DFT results

Calculations on the reaction Al(OiPr)2* + F* + iPrOH(g) → Al(OiPr)3* + HF(g) at the added Al atom (originally bonded to 5 F) on α-AlF₃(011̄2) with a single AlF₃ ad-unit (1.92 nm² supercell) with RPBE//r2SCAN+rVV10 (remark: not checked against measurements) yield an energy of reaction for ligand uptake of 1.09 eV.
Calculations on the reaction Hf* + CH3CN(g) → Hf(CH3CN)* at a top Hf atom (originally bonded to 6 F; already out on the surface, 6.3 Å from its lattice site) on fluorinated (1̄11) surface of monoclinic HfO₂ with 18.3 F atoms per nm² (on a reconstructed surface, cell area 1.31 nm²) with ωB97M-V//r2SCAN+rVV10 (remark: not checked against measurements; the surface has many rebuilt forms, and lower ones may exist; the surface is metastable, as it has a lower form) yield an energy of reaction for ligand uptake of -1.32 eV.